Simulation summary

amorphous SiO$_2$ with a monoclinic HfO$_2$(001) overlayer, Hf atom (bonded to 5 O at 1.89 to 2.20 Å; 1.3 Å into the monoclinic HfO2 from the interface) in a stack by HSE06 ΔSCF (remark: atoms' shifts narrowly missed their lab check; one small model of the interface; the frozen core made Hf's shifts 21% too large in test molecules) -> Hf 4f core-level shift relative to the mean binding energy inside the monoclinic HfO$_2$ 0.02 eV
m-hafnium oxide, missing oxygen atom ($\mathrm{V_{O}}$), charge +2, on the O site with 3 Hf at 2.04 to 2.14 Å, atom: Hf with 6 O at 2.02 to 2.19 Å, 2.3 Å from the defect by HSE06 ΔSCF on r2SCAN geometries (remark: such values missed their lab check, which had only other elements; the frozen core may make Hf's shifts 10 to 20% too large) -> Hf 4f core-level shift relative to the perfect crystal 0.64 eV
TiN(001)/a-HfO$_2$/TiN(001) (+5.2 O/nm²), Hf atom (bonded to 6 O at 2.03 to 2.38 Å and 1 Cl at 2.64 Å; bonded to the added Cl; 3.5 Å into the amorphous HfO2 from the electrode's outer plane) at interstitial Cl (2.3 Å into the amorphous HfO2 from the electrode's outer plane) in a stack by PBEsol ΔSCF on r2SCAN geometries (remark: atoms' shifts narrowly missed their lab check; one small model of the interface; the stack has a lower, rebuilt form; includes a wider rearrangement of the stack; the shift's zero is unsure by a few tenths of an eV; the frozen core made Hf's shifts 21% too large in test molecules) -> Hf 4f core-level shift relative to the mean binding energy 3 to 5.5 Å from the metal in defect-free amorphous HfO$_2$ 0.20 eV, frozen-orbital (initial-state) contribution to the Hf 4f BE shift relative to the mean line of defect-free amorphous HfO$_2$ at 3–5.5 Å from the metal 0.34 eV, final-state relaxation contribution to the Hf 4f BE shift relative to the average for atoms 3 to 5.5 Å from the metal in pristine amorphous HfO$_2$ -0.14 eV
o-Hf$_{0.5}$Zr$_{0.5}$O$_2$(100)/a-SiO$_2$ heterostructure, Hf atom (bonded to 1 H at 1.98 Å and 7 O at 2.06 to 2.26 Å; bonded to the added H; 4.0 Å into the orthorhombic Hf0.5Zr0.5O2 from the interface) at interstitial H (charge -1; 4.1 Å into the orthorhombic Hf0.5Zr0.5O2 from the interface) in a stack by HSE06 ΔSCF (remark: atoms' shifts narrowly missed their lab check; one small model of the interface; the alloy is an ordered stand-in; the frozen core made Hf's shifts 21% too large in test molecules) -> XPS binding-energy shift of Hf 4f from the same atom's defect-free value -0.40 eV
HfZrO4 in Pc, interstitial H next to interstitial O, polar orthorhombic phase, Hf and Zr in alternate (001) planes, charge -3, atom: Hf with 8 O at 2.07 to 2.35 Å, 2.1 Å from the defect by HSE06 ΔSCF on r2SCAN geometries (remark: such values missed their lab check, which had only other elements; the frozen core may make Hf's shifts 10 to 20% too large) -> Hf 4f core-level shift relative to the perfect crystal -0.79 eV
a-HfO$_2$/ML-WS$_2$, Hf atom (bonded to 6 O at 1.96 to 2.34 Å; 2.2 Å into the amorphous HfO2 from the interface) in a stack by r2SCAN ΔSCF on HSE06+D3(BJ) geometries (remark: atoms' shifts narrowly missed their lab check; one small model of the interface; the frozen core made Hf's shifts 21% too large in test molecules) -> core-level shift (CLS) of Hf 4f from its mean binding energy at interior sites of the amorphous HfO$_2$ -0.22 eV
HfO$_2$ on Si(110) with an interfacial SiO$_2$ layer, Hf atom (bonded to 6 O at 1.94 to 2.20 Å; 2.8 Å from the defect's centre; 3.1 Å into the amorphous HfO2 from the SiO2/HfO2 interface nearest the channel's lower face) at interstitial H (charge +1; 1.0 Å into the amorphous HfO2 from the SiO2/HfO2 interface nearest the channel's lower face) in a stack by HSE06 ΔSCF (remark: atoms' shifts narrowly missed their lab check; one small model of the interface; without the defect, a final state kept from drawing electrons into an empty level; a final state kept from drawing electrons into an empty level; the frozen core made Hf's shifts 21% too large in test molecules) -> XPS binding-energy shift of Hf 4f from the same atom's defect-free value 0.78 eV